Calculated properties

Compound & Symmetry & System & Method & Remark & Result \\
\hline
Cs$_2$Tl$_3$Cl$_5$ & C2/m, no. 12 & - & PBEsol & - & formation energy -1.38 eV/atom \\
Mg$_3$Ga$_{13}$ & Amm2, no. 38 & - & WC & - & density of states within about 0.4 eV of the Fermi level 0.365 states/eV per atom \\
(010) Y$_6$C$_2$N surface & C2/m, no. 12 & 3.5 Å film & BEEF-vdW & doubtful: it includes the strain energy of another functional's geometry & surface energy 1.12 J/m2 \\
Sc$_4$AsS$_4$ & I4/m, no. 87 & Ga-on-As substitution (Ga$_{\mathrm{As}}$), 1 in 4 & v2-sregTM & - & density of states within about 0.4 eV of the Fermi level 0.354 states/eV per atom \\
Rb3TaSe2Po2 & Fmm2 & (110) surface, 17.0 Å film & HSE12 & - & ionization energy 5.29 eV \\
HfNbTi3C5 & I4mm & neutral Ti vacancy (site 2 of 3), 50-atom cell, from the pure elements & PET-MAD-S 1.6 (machine-learned potential) & doubtful: the cell's symmetry or starting geometry may have kept it from a lower structure & formation energy 8.69 eV \\
(001) Ag$_3$TeS$_3$ surface & P2$_1$/m, no. 11 & 8.1 Å film & r²SCAN+SOC & - & surface energy 0.33 J/m2 \\
Mg$_3$Y$_3$AuCu$_2$ & P-62m, no. 189 & - & PET-OMAD-S (machine-learned potential) & - & formation energy -0.36 eV/atom \\
Ac$_4$O$_4$Br$_3$Cl & I4mm, no. 107 & - & r2SCAN & - & formation energy -3.40 eV/atom \\
monoclinic As$_2$Te$_3$ & - & Cd-on-Te substitution (Cd$_{\mathrm{Te}}$) (site 3 of 3), 1 in 18 & r²SCAN+rVV10 & - & lattice constant a 14.29 Å; lattice constant b 4.057 Å; lattice constant c 10.03 Å; mean distance from the doped site to its 3 nearest neighbours 2.895 Å; change in volume per atom -1.384 % \\
TiPd8 & I4/mmm & (001) surface, 7.7 Å film & MS-PBEl & - & density of states within about 0.2 eV of the Fermi level 0.949 states/eV per atom \\
BaPdTe & P-6m2 & - & rev-vdW-DF2 & - & calculated gap between filled and empty levels 0.000 eV \\
PtSnNb$_2$S$_8$ & Pm, no. 6 & two-dimensional crystal, 2 layers & r²SCAN+rVV10 & - & cleavage energy 0.36 J/m2 \\
HfTaFe$_4$ & F-43m, no. 216 & Nb-on-Ta substitution (Nb$_{\mathrm{Ta}}$), 25% Nb & PBEsol+DMFT & - & largest lasting moment of a d shell in the paramagnet 0.872 μB; largest instantaneous moment of a d shell 2.007 μB \\
(100) MgLa$_2$Y surface & C2/m, no. 12 & 10.5 Å film & HISS & - & work function 3.03 eV \\
Rh4Co & R-3m & (10-11) surface, 4.6 Å film & r2SCAN & doubtful & work function 4.82 eV \\
Au2Ga2Sb & P63/mmc & - & PET-OMat-S (machine-learned potential) & - & shear modulus (Hill average) 16.36 GPa; Young's modulus (Hill average) 45.72 GPa; elastic constant C11 95.47 GPa; elastic constant C12 64.61 GPa; elastic constant C13 62.24 GPa; elastic constant C33 97.35 GPa \\
Mg$_4$As$_2$N & Fmmm, no. 69 & - & PBEsol & - & volume 16.8 Å³/atom \\
InGaAlN$_3$ & P3m1, no. 156 & neutral Al-on-Ga antisite defect (Al$_{\mathrm{Ga}}$), 24-atom cell, from the pure elements & MACE-MPA-0 (machine-learned potential) & - & formation energy -1.82 eV \\
Mg$_2$HfGeO$_6$ & R3, no. 146 & - & r2SCAN & - & volume 10.5 Å³/atom \\
MgB & R-3m, no. 166 & - & HSE06 & - & calculated band gap 0.00 eV \\
6R-CaSi$_2$ & R-3m, no. 166 & Sc-on-Ca substitution (Sc$_{\mathrm{Ca}}$), 1 in 8 & OFR2 & doubtful: it includes the strain energy of another functional's geometry & substitution energy 0.36 eV \\
Cs$_3$CdCl$_5$ & I4/mcm, no. 140 & In-on-Cd substitution (In$_{\mathrm{Cd}}$), 1 in 4 & RS-DDH & doubtful & calculated widest gap near the Fermi level 2.749 eV \\
La$_2$Ru$_3$Fe & R-3m, no. 166 & - & PBEsol+DMFT & - & largest lasting moment of a d shell in the paramagnet 2.203 μB; largest instantaneous moment of a d shell 2.579 μB \\